Computed values

monoclinic zirconium(IV) oxide, point defect Ga_Zr, charge 0, spin 1/2, about C1 symmetry, nucleus: Zr with 7 O at 2.05 to 2.29 Å, 2.29 Å from the atom with the most spin by r²SCAN on HSE06 geometries (remark: a lower, rearranged state exists) → ⁹¹Zr quadrupole coupling constant C_Q -33.9 MHz, Voronoi atomic spin population ρ -0.013 electrons
HfZrO4 (Pc), Sc on Hf's site next to Sr on Hf's site, polar orthorhombic phase, Hf and Zr in alternate (001) planes, charge 0, spin 1/2, about C1 symmetry, nucleus: Zr with 7 O at 2.01 to 2.29 Å, 4.04 Å from the atom with the most spin by PBEsol on HSE06 geometries (remark: a lower, rearranged state exists) → ⁹¹Zr quadrupole coupling constant C_Q 24.3 MHz, Voronoi atomic spin population ρ 0.010 electrons
aluminium nitride, N_i–Zr_Al center, charge +1, spin 1/2, about C1 symmetry, nucleus: Zr with 6 N at 2.03 to 2.66 Å, part of the defect, 2.06 Å from the atom with the most spin by r²SCAN on HSE06 geometries → ⁹¹Zr quadrupole coupling constant C_Q 40.8 MHz, Voronoi atomic spin population ρ -0.014 electrons
m-hafnium(IV) oxide, V_O–Zr_Hf center, charge -1, spin 1/2, on the O site with 4 Hf at a mean 2.20 Å, about C1 symmetry, nucleus: Zr with 6 O at 2.12 to 2.28 Å, part of the defect and with the most spin by r²SCAN on HSE06 geometries (remark: not checked against measurements) → ⁹¹Zr quadrupole coupling constant C_Q -25.0 MHz